Computed values

formula; space group; case; theory; remark; result
Nb(110) slab, initially bare, with S surface coverage of 19.6 atoms per square nanometre; -; 0.92 nm² cell; rev-vdW-DF2//r2SCAN+rVV10; "a rebuilt layer, which a real surface needn't reach; r2SCAN+rVV10 missed its lab check on level shifts"; "work function 4.94 eV; change in work function from the unmodified surface 0.22 eV"
rearranged form of bare C54-TiSi2(001), after adsorbing 11.5 I per nm²; -; 1.57 nm² cell; r2SCAN+rVV10; a rebuilt layer, which a real surface needn't reach; "work function 5.25 eV; change in work function from the unmodified surface 0.75 eV"
oxygen adatom layer on the aluminum-terminated NiAl(100) surface; -; 1.0 nm² cell; rev-vdW-DF2; lies above a mixture of thinner and denser layers in rev-vdW-DF2; "work function (4.0 per nm²) 5.12 eV; mean Bader charge per adsorbate (4.0 per nm²) -1.61 e"
adsorbed layer of C atoms on Rh(100); -; 1.16 nm² cell; rev-vdW-DF2; -; "work function (6.9 per nm²) 5.80 eV; mean Bader charge per adsorbate (6.9 per nm²) -0.56 e; work function (8.6 per nm²) 5.73 eV; mean Bader charge per adsorbate (8.6 per nm²) -0.54 e; work function (10.3 per nm²) 5.68 eV; mean Bader charge per adsorbate (10.3 per nm²) -0.53 e"
Os2Al3; No. 139; isolated 2.2 nm thick (110) slab, 10 atomic layers; r2SCAN; this method missed its lab check on elements' work functions; work function 4.86 eV
Re; P63/mmc; free-standing 0.45 nm thick (0001) film, 2 atomic layers; r2SCAN; this method missed its lab check on elements' work functions; work function 4.75 eV
initially bare Mo(100), after adsorbing 2.5 H per nm²; -; 0.79 nm² cell; r2SCAN+rVV10; "r2SCAN+rVV10's magnetism here may be an artefact; this method missed its lab check on level shifts"; "work function 4.42 eV; change in work function from the unmodified surface 0.27 eV"
an adlayer of atomic H on Al-terminated Ni2Al3(10-11); -; 1.21 nm² cell; rev-vdW-DF2; lies above a mixture of thinner and denser layers in rev-vdW-DF2; "work function (6.6 per nm²) 4.89 eV; work function (8.3 per nm²) 4.38 eV; mean Bader charge per adsorbate (8.3 per nm²) -0.80 e"
initially bare W(110), after adsorbing 7.1 S per nm²; -; 0.85 nm² cell; r2SCAN+rVV10; this method missed its lab check on level shifts; "work function 4.95 eV; change in work function from the unmodified surface 0.01 eV"
tungsten carbide; No. 187; isolated 3.03 nm thick (10-10) slab, 24 atomic layers, unlike faces with the top one C-terminated; r2SCAN; "this method missed its lab check on elements' work functions; magnetic here, unlike the bulk, perhaps spuriously"; work function (mean of the top and bottom faces) 5.39 eV
adlayer of dmbd on Al/Ru-terminated RuAl(110); -; 1.77 nm² cell, dmbd: 2,3-dimethylbutadiene; rev-vdW-DF2; lies above a mixture of thinner and denser layers in rev-vdW-DF2; "work function (2.8 per nm²) 3.19 eV; mean Bader charge per adsorbate (2.8 per nm²) -0.79 e"
Os; P63/mmc; free-standing 0.65 nm thick (0001) film, 3 atomic layers, with 7.7 O atoms/nm² adsorbed in an ordered layer on the top face; r2SCAN; this method missed its lab check on elements' work functions; work function (mean of the top and bottom faces) 5.42 eV